First-principles data

Within r2SCAN + T-matrix and Boltzmann transport, aluminum-site arsenic in AlSb (neutral, defect concentration 1 × 10²⁰ cm⁻³) (remark: this method missed its lab check) is found to have a mean phonon-defect scattering rate τ⁻¹ at 0.5 THz from the force-constant perturbation V<sub>K</sub> alone of 0.31 ns⁻¹, a mean phonon-defect scattering rate τ⁻¹ at 1 THz from the force-constant perturbation V<sub>K</sub> alone of 8.8 ns⁻¹, a mean phonon-defect scattering rate τ⁻¹ at 1.5 THz from the force-constant perturbation V<sub>K</sub> alone of 150 ns⁻¹, a mean phonon-defect scattering rate τ⁻¹ at 2 THz from the force-constant perturbation V<sub>K</sub> alone of 67 ns⁻¹ and a mean phonon-defect scattering rate τ⁻¹ at 3 THz from the force-constant perturbation V<sub>K</sub> alone of 43 ns⁻¹.
Oxygen at an interstitial site in 4H-SiC (4H polytype, neutral charge state, defect concentration 1 × 10²⁰ cm⁻³) was studied in r2SCAN + T-matrix and Boltzmann transport (remark: this method missed its lab check; rough, as an atom is too loosely held to be harmonic; its structure depends on the supercell's size), where its mean phonon-defect scattering rate τ⁻¹ at 2 THz from the force-constant perturbation V<sub>K</sub> alone equals 0.049 ns⁻¹, its mean phonon-defect scattering rate τ⁻¹ at 3 THz from the force-constant perturbation V<sub>K</sub> alone equals 0.33 ns⁻¹, its mean phonon-defect scattering rate τ⁻¹ at 4 THz from the force-constant perturbation V<sub>K</sub> alone equals 1.8 ns⁻¹, its mean phonon-defect scattering rate τ⁻¹ at 6 THz from the force-constant perturbation V<sub>K</sub> alone equals 110 ns⁻¹, its mean phonon-defect scattering rate τ⁻¹ at 8 THz from the force-constant perturbation V<sub>K</sub> alone equals 96 ns⁻¹ and its mean phonon-defect scattering rate τ⁻¹ at 12 THz from the force-constant perturbation V<sub>K</sub> alone equals 59 ns⁻¹.
Zinc-site silicon in ZnO (q = +2, defect density 1×10²⁰ cm⁻³, without phonon-carrier scattering) was studied in HSE06 (partly with r2SCAN force constants) + T-matrix and Boltzmann transport (remark: the same calculation in r2SCAN missed its lab check on dopants that give free carriers; the defect's scattering is probably a little low; the longest shear waves are probably too slow), where its mean phonon-defect scattering rate τ⁻¹ at 0.5 THz from the force-constant perturbation V<sub>K</sub> alone equals 0.014 ns⁻¹ and its mean phonon-defect scattering rate τ⁻¹ at 1 THz from the force-constant perturbation V<sub>K</sub> alone equals 0.24 ns⁻¹.
Interstitial Zn in β-Si3N4 [P63/m] (charge +2, no free-carrier scattering, 1e20 defects/cm³) was studied in r2SCAN + T-matrix and Boltzmann transport (remark: this method missed its lab check on dopants that give free carriers; the defect's scattering is probably a little low; this method makes the pure crystal's conductivity far too high; rough, as an atom is too loosely held to be harmonic), where its mean phonon-defect scattering rate τ⁻¹ at 2 THz from the force-constant perturbation V<sub>K</sub> alone equals 0.27 ns⁻¹, its mean phonon-defect scattering rate τ⁻¹ at 3 THz from the force-constant perturbation V<sub>K</sub> alone equals 3.1 ns⁻¹, its mean phonon-defect scattering rate τ⁻¹ at 4 THz from the force-constant perturbation V<sub>K</sub> alone equals 4.2 ns⁻¹, its mean phonon-defect scattering rate τ⁻¹ at 6 THz from the force-constant perturbation V<sub>K</sub> alone equals 32 ns⁻¹, its mean phonon-defect scattering rate τ⁻¹ at 8 THz from the force-constant perturbation V<sub>K</sub> alone equals 63 ns⁻¹ and its mean phonon-defect scattering rate τ⁻¹ at 12 THz from the force-constant perturbation V<sub>K</sub> alone equals 66 ns⁻¹.
Lithium at an interstitial site in c-BP (q = +1, defect density 1×10²⁰ cm⁻³, without phonon-carrier scattering) was studied in PBEsol (partly with r2SCAN force constants) + T-matrix and Boltzmann transport (remark: the same calculation in r2SCAN missed its lab check on dopants that give free carriers), where its mean phonon-defect scattering rate τ⁻¹ at 1.5 THz from the force-constant perturbation V<sub>K</sub> alone equals 0.0074 ns⁻¹, its mean phonon-defect scattering rate τ⁻¹ at 2 THz from the force-constant perturbation V<sub>K</sub> alone equals 0.024 ns⁻¹, its mean phonon-defect scattering rate τ⁻¹ at 3 THz from the force-constant perturbation V<sub>K</sub> alone equals 0.13 ns⁻¹, its mean phonon-defect scattering rate τ⁻¹ at 4 THz from the force-constant perturbation V<sub>K</sub> alone equals 0.47 ns⁻¹, its mean phonon-defect scattering rate τ⁻¹ at 6 THz from the force-constant perturbation V<sub>K</sub> alone equals 5.3 ns⁻¹ and its mean phonon-defect scattering rate τ⁻¹ at 8 THz from the force-constant perturbation V<sub>K</sub> alone equals 31 ns⁻¹.
Au on Al's site in alpha-Al2O3 [R-3c] (charge -2, Au relaxed off the site, no free-carrier scattering, 1e20 defects/cm³) was studied in PBEsol (partly with r2SCAN force constants) + T-matrix and Boltzmann transport (remark: the same calculation in r2SCAN missed its lab check on dopants that give free carriers; the defect's scattering is probably a little low), where its mean phonon-defect scattering rate τ⁻¹ at 2 THz from the force-constant perturbation V<sub>K</sub> alone equals 1.8 ns⁻¹, its mean phonon-defect scattering rate τ⁻¹ at 3 THz from the force-constant perturbation V<sub>K</sub> alone equals 9.6 ns⁻¹, its mean phonon-defect scattering rate τ⁻¹ at 4 THz from the force-constant perturbation V<sub>K</sub> alone equals 44 ns⁻¹, its mean phonon-defect scattering rate τ⁻¹ at 6 THz from the force-constant perturbation V<sub>K</sub> alone equals 250 ns⁻¹, its mean phonon-defect scattering rate τ⁻¹ at 8 THz from the force-constant perturbation V<sub>K</sub> alone equals 200 ns⁻¹ and its mean phonon-defect scattering rate τ⁻¹ at 12 THz from the force-constant perturbation V<sub>K</sub> alone equals 230 ns⁻¹.
Within r2SCAN + T-matrix and Boltzmann transport, Hf on In's site in bixbyite In2O3 [Ia-3] (C2-symmetric In site, charge +1, no free-carrier scattering, 1e20 defects/cm³) (remark: this method missed its lab check on dopants that give free carriers; the defect's scattering is probably a little low) is found to have a mean phonon-defect scattering rate τ⁻¹ at 0.5 THz from the force-constant perturbation V<sub>K</sub> alone of 0.0019 ns⁻¹, a mean phonon-defect scattering rate τ⁻¹ at 1 THz from the force-constant perturbation V<sub>K</sub> alone of 0.041 ns⁻¹, a mean phonon-defect scattering rate τ⁻¹ at 1.5 THz from the force-constant perturbation V<sub>K</sub> alone of 0.26 ns⁻¹, a mean phonon-defect scattering rate τ⁻¹ at 2 THz from the force-constant perturbation V<sub>K</sub> alone of 1.1 ns⁻¹, a mean phonon-defect scattering rate τ⁻¹ at 3 THz from the force-constant perturbation V<sub>K</sub> alone of 9.1 ns⁻¹ and a mean phonon-defect scattering rate τ⁻¹ at 4 THz from the force-constant perturbation V<sub>K</sub> alone of 14 ns⁻¹.
Within r2SCAN + T-matrix and Boltzmann transport, nickel at an interstitial site in MgO (neutral, defect concentration 1 × 10²⁰ cm⁻³) (remark: this method missed its lab check; rough, as an atom is too loosely held to be harmonic) is found to have a mean phonon-defect scattering rate τ⁻¹ at 2 THz from the force-constant perturbation V<sub>K</sub> alone of 79 ns⁻¹, a mean phonon-defect scattering rate τ⁻¹ at 3 THz from the force-constant perturbation V<sub>K</sub> alone of 290 ns⁻¹, a mean phonon-defect scattering rate τ⁻¹ at 4 THz from the force-constant perturbation V<sub>K</sub> alone of 210 ns⁻¹, a mean phonon-defect scattering rate τ⁻¹ at 6 THz from the force-constant perturbation V<sub>K</sub> alone of 200 ns⁻¹, a mean phonon-defect scattering rate τ⁻¹ at 8 THz from the force-constant perturbation V<sub>K</sub> alone of 220 ns⁻¹ and a mean phonon-defect scattering rate τ⁻¹ at 12 THz from the force-constant perturbation V<sub>K</sub> alone of 270 ns⁻¹.